Compound; Space group; Case; Theory; Result; experimental value
MnMoP2; P-3m1, trigonal; -; PBEsol; "density 6.755 g/cm³; mean distance to the nearest neighbour 2.327 Å; lattice constant a 3.189 Å; lattice constant c 5.939 Å; mean distance from the Mo site to its 6 nearest neighbours 2.449 Å"; -
B2Ni2SiY; I4/mmm, tetragonal; -; PBEsol; "density 5.617 g/cm³; mean distance to the nearest neighbour 2.123 Å; lattice constant a 3.904 Å; lattice constant c 9.929 Å; mean distance from the Si site to its 2 nearest neighbours 1.981 Å"; -
Br3CuLi2; P-3m1, trigonal; -; PBEsol; "density 4.504 g/cm³; mean distance to the nearest neighbour 2.675 Å; lattice constant a 3.822 Å; lattice constant c 9.239 Å; mean distance from the Li site to its 6 nearest neighbours 2.713 Å"; -
ordered NaBr0.25Cl0.75; Pm-3m, cubic; +4.5% biaxial strain in the (001) plane; PBEsol; "density 2.345 g/cm³; mean distance to the nearest neighbour 2.793 Å; shortest distance from Br to its first shell of neighbours 2.793 Å; longest distance from Br to its first shell of neighbours 2.969 Å; strain normal to the (001) plane -1.694 %"; -
BiHgIZn; P3m1, trigonal; -; PBE+D3(BJ); "density 7.051 g/cm³; mean distance to the nearest neighbour 2.782 Å; lattice constant a 4.626 Å; lattice constant c 7.648 Å; mean distance from the Bi site to its 4 nearest neighbours 2.707 Å"; -
Al2As6GaIn5Sb2; Pm, monoclinic; -; r2SCAN; "density 5.179 g/cm³; mean distance to the nearest neighbour 2.580 Å; lattice constant a 7.411 Å; lattice constant b 4.281 Å; lattice constant c 14.27 Å; β of the conventional cell 99.97 °"; -
Fe; Fm-3m, cubic; -; PBEsol; "density 9.375 g/cm³; mean distance to the nearest neighbour 2.410 Å; lattice constant a 3.408 Å; mean distance from the Fe site to its 12 nearest neighbours 2.410 Å"; "a = 3.59 Å (fcc, metastable fcc phase); Fe (alpha, Im-3m): density 7.874 g/cm³"
AuF4K; I4/mcm, tetragonal; -; PBE; "density 4.642 g/cm³; mean distance to the nearest neighbour 2.097 Å; lattice constant a 6.228 Å; lattice constant c 11.51 Å; mean distance from the K site to its 8 nearest neighbours 2.785 Å"; density 5.07 g/cm³ (KBrF4 type, powder, X-ray density), a = 5.99, c = 11.38 Å (KBrF4 type, X-ray powder diffraction)